First-principles data

| crystal | system | functional | remark | result |
|---|---|---|---|---|
| gaseous BMeBr2 | name: dibromo(methyl)borane | binary-encounter-Bethe (BEB) theory on G0W0 levels//ωB97X-D3(BJ) | this method missed its lab check | σ<sub>max</sub> (total electron-impact ionization) 13.4 Å² |
| gaseous AlMeI2 | name: diiodo(methyl)aluminium | binary-encounter-Bethe (BEB) theory on G0W0 levels//ωB97X-D3(BJ) | this method missed its lab check | σ<sub>max</sub> (total electron-impact ionization) 17.2 Å² |
| gaseous TaF5(py) | name: pentafluoro(pyridine)tantalum | binary-encounter-Bethe (BEB) theory on G0W0 levels//ωB97X-D3(BJ) | not checked against measurements | σ<sub>max</sub> (total electron-impact ionization) 21.6 Å²; electron impact energy at maximum σ<sub>ion</sub> 96 eV |
| gaseous ScCl2(OSiMe3) | name: dichloro(trimethylsiloxo)scandium | binary-encounter-Bethe (BEB) theory on G0W0 levels//ωB97X-D3(BJ) | not checked against measurements | σ<sub>max</sub> (total electron-impact ionization) 24.6 Å²; electron impact energy at maximum σ<sub>ion</sub> 72 eV |
| gaseous RuOI2 | name: diiodooxoruthenium | binary-encounter-Bethe (BEB) theory on G0W0 levels//ωB97X-D3(BJ) | not checked against measurements; a ground state's spin is unsure | σ<sub>max</sub> (total electron-impact ionization) 17.4 Å²; electron impact energy at maximum σ<sub>ion</sub> 63 eV |
| gaseous GaHEt2 | name: diethylhydridogallium | binary-encounter-Bethe (BEB) theory on G0W0 levels//ωB97X-D3(BJ) | this method missed its lab check | σ<sub>max</sub> (total electron-impact ionization) 16.0 Å² |
| gaseous ReS | name: rhenium monosulfide | binary-encounter-Bethe (BEB) theory on G0W0 levels//ωB97X-D3(BJ) | not checked against measurements; a ground state's spin is unsure | σ<sub>max</sub> (total electron-impact ionization) 11.2 Å²; electron impact energy at maximum σ<sub>ion</sub> 58 eV |
| gaseous HfCl(OMe)3 | name: chlorotrimethoxohafnium | binary-encounter-Bethe (BEB) theory on G0W0 levels//ωB97X-D3(BJ) | not checked against measurements | σ<sub>max</sub> (total electron-impact ionization) 22.3 Å²; electron impact energy at maximum σ<sub>ion</sub> 79 eV |
| gaseous TeH(NiPr2) | name: (diisopropylamido)hydridotellurium | binary-encounter-Bethe (BEB) theory on G0W0 levels//ωB97X-D3(BJ) | this method missed its lab check | σ<sub>max</sub> (total electron-impact ionization) 26.3 Å² |
| gaseous Si(NMe2)(OEt) | name: (dimethylamido)(ethoxo)silicon | binary-encounter-Bethe (BEB) theory on Hartree-Fock orbitals with an ωB97M-V threshold | this method missed its lab check | σ<sub>max</sub> (total electron-impact ionization) 17.5 Å² |
| gaseous ZnMe(SH) | name: methyl(sulfanyl)zinc | binary-encounter-Bethe (BEB) theory on G0W0 levels//ωB97X-D3(BJ) | this method missed its lab check | σ<sub>max</sub> (total electron-impact ionization) 10.5 Å² |
| gaseous Hf(MeCp)2(OMe) | name: methoxobis(methylcyclopentadienyl)hafnium | binary-encounter-Bethe (BEB) theory on G0W0 levels//ωB97X-D3(BJ) | not checked against measurements | σ<sub>max</sub> (total electron-impact ionization) 41.4 Å²; electron impact energy at maximum σ<sub>ion</sub> 70 eV |
| gaseous MoO2 | name: molybdenum dioxide | binary-encounter-Bethe (BEB) theory on G0W0 levels//ωB97X-D3(BJ) | not checked against measurements | σ<sub>max</sub> (total electron-impact ionization) 8.56 Å²; electron impact energy at maximum σ<sub>ion</sub> 84 eV |
| gaseous Se(SiMe3) | name: (trimethylsilyl)selenium | binary-encounter-Bethe (BEB) theory on Hartree-Fock orbitals with an ωB97M-V threshold | this method missed its lab check | σ<sub>max</sub> (total electron-impact ionization) 15.9 Å² |
| gaseous SnMeCl3 | name: trichloro(methyl)tin | binary-encounter-Bethe (BEB) theory on G0W0 levels//ωB97X-D3(BJ) | this method missed its lab check | σ<sub>max</sub> (total electron-impact ionization) 16.7 Å² |
| gaseous SeH(SH) | name: hydrido(sulfanyl)selenium | binary-encounter-Bethe (BEB) theory on G0W0 levels//ωB97X-D3(BJ) | this method missed its lab check | σ<sub>max</sub> (total electron-impact ionization) 9.23 Å² |
| gaseous SnH2Br2 | name: dibromodihydridotin | binary-encounter-Bethe (BEB) theory on Hartree-Fock orbitals with an ωB97M-V threshold | this method missed its lab check | σ<sub>max</sub> (total electron-impact ionization) 12.5 Å² |
| gaseous GeMe(OH)3 | name: trihydroxy(methyl)germane | binary-encounter-Bethe (BEB) theory on G0W0 levels//ωB97X-D3(BJ) | this method missed its lab check | σ<sub>max</sub> (total electron-impact ionization) 12.0 Å² |
| gaseous TiF2(NMe2) | name: (dimethylamido)difluorotitanium | binary-encounter-Bethe (BEB) theory on G0W0 levels//ωB97X-D3(BJ) | not checked against measurements | σ<sub>max</sub> (total electron-impact ionization) 14.1 Å²; electron impact energy at maximum σ<sub>ion</sub> 88 eV |
| gaseous CaO | name: calcium monoxide | binary-encounter-Bethe (BEB) theory on Hartree-Fock orbitals with an ωB97M-V threshold | this method missed its lab check | σ<sub>max</sub> (total electron-impact ionization) 8.14 Å² |
| gaseous OsOF3 | name: trifluorooxoosmium | binary-encounter-Bethe (BEB) theory on G0W0 levels//ωB97X-D3(BJ) | not checked against measurements | σ<sub>max</sub> (total electron-impact ionization) 9.57 Å²; electron impact energy at maximum σ<sub>ion</sub> 106 eV |
| gaseous GeCl2Br2 | name: dibromodichlorogermane | binary-encounter-Bethe (BEB) theory on G0W0 levels//ωB97X-D3(BJ) | this method missed its lab check | σ<sub>max</sub> (total electron-impact ionization) 17.7 Å² |
| gaseous Sc(MeCp) | name: (methylcyclopentadienyl)scandium | binary-encounter-Bethe (BEB) theory on G0W0 levels//ωB97X-D3(BJ) | not checked against measurements | σ<sub>max</sub> (total electron-impact ionization) 20.4 Å²; electron impact energy at maximum σ<sub>ion</sub> 66 eV |
| gaseous C2F6 | name: hexafluoroethane | binary-encounter-Bethe (BEB) theory on G0W0 levels//ωB97X-D3(BJ) | this method missed its lab check | σ<sub>max</sub> (total electron-impact ionization) 9.59 Å² |
| gaseous C2F5I | name: pentafluoroiodoethane | binary-encounter-Bethe (BEB) theory on G0W0 levels//ωB97X-D3(BJ) | this method missed its lab check | σ<sub>max</sub> (total electron-impact ionization) 13.1 Å² |
| gaseous Ga(SiH3)2 | name: bis(silyl)gallium | binary-encounter-Bethe (BEB) theory on G0W0 levels//ωB97X-D3(BJ) | this method missed its lab check | σ<sub>max</sub> (total electron-impact ionization) 13.6 Å² |
| gaseous AlH2(NiPr2) | name: (diisopropylamido)dihydridoaluminium | binary-encounter-Bethe (BEB) theory on Hartree-Fock orbitals with an ωB97M-V threshold | this method missed its lab check | σ<sub>max</sub> (total electron-impact ionization) 21.6 Å² |
| gaseous C6F5 | name: pentafluorophenyl radical | binary-encounter-Bethe (BEB) theory on G0W0 levels//ωB97X-D3(BJ) | this method missed its lab check | σ<sub>max</sub> (total electron-impact ionization) 15.3 Å² |
| gaseous SiF3(hmds) | name: (bis(trimethylsilyl)amino)trifluorosilane | binary-encounter-Bethe (BEB) theory on G0W0 levels//ωB97X-D3(BJ) | this method missed its lab check | σ<sub>max</sub> (total electron-impact ionization) 32.1 Å² |
| gaseous ZnFBr | name: bromofluorozinc | binary-encounter-Bethe (BEB) theory on Hartree-Fock orbitals with an ωB97M-V threshold | this method missed its lab check | σ<sub>max</sub> (total electron-impact ionization) 7.29 Å² |
| gaseous Si(NMe2)3(OEt) | name: tris(dimethylamino)(ethoxy)silane | binary-encounter-Bethe (BEB) theory on Hartree-Fock orbitals with an ωB97M-V threshold | this method missed its lab check | σ<sub>max</sub> (total electron-impact ionization) 32.2 Å² |
| gaseous ClO2F | name: fluorodioxochlorine | binary-encounter-Bethe (BEB) theory on G0W0 levels//ωB97X-D3(BJ) | this method missed its lab check | σ<sub>max</sub> (total electron-impact ionization) 6.70 Å² |